VHf2WC4 (Pmmm)
functional: MACE-MPA-0 (machine-learned potential)
mean atomic volume: 11.1 Å3/atom

Fe1 O1 Pd1 Te1 (P4/nmm), pressure: 4.5 GPa
functional: mBEEF
remark: doubtful: it relaxed to a cell whose proportions differ from the given one's by over 8%
mean atomic volume: 16.2 Å3/atom